Calculated properties

r²SCAN gives the C_{i}–N_{i} pair in 4H-carborundum (4H polytype, charge -1, on the C site with 4 Si at 1.89 Å) (remark: such values missed their lab check) a C 1s initial-state CLS (binding-energy scale, perfect-crystal reference) of one atom at a distance of 3.4 Å from the defect centre of -0.45 eV, a C 1s initial-state CLS (binding-energy scale, perfect-crystal reference) of one atom at a distance of 3.6 Å from the defect centre of -0.62 eV and a C 1s initial-state CLS (binding-energy scale, perfect-crystal reference) of one atom at a distance of 4.8 Å from the defect centre of -0.78 eV. r²SCAN predicts that a Nb_{C} center in cubic diamond (carbon) (charge +1) (remark: such values missed their lab check) has an initial-state C 1s BE shift vs. the perfect crystal (avg. of 3 atoms, 1.8 Å from defect center) of -0.14 eV, a C 1s initial-state CLS (binding-energy scale, perfect-crystal reference) of one atom at a distance of 2.1 Å from the defect centre of -0.61 eV, an initial-state C 1s BE shift vs. the perfect crystal (avg. of 3 atoms, 2.2 Å from defect center) of 1.69 eV, an initial-state C 1s BE shift vs. the perfect crystal (avg. of 3 atoms, 2.5 Å from defect center) of 1.57 eV, an initial-state C 1s BE shift vs. the perfect crystal (avg. of 5 atoms, 2.7 Å from defect center) of 0.85 eV and an initial-state C 1s BE shift vs. the perfect crystal (avg. of 2 atoms, 3.6 Å from defect center) of 1.00 eV.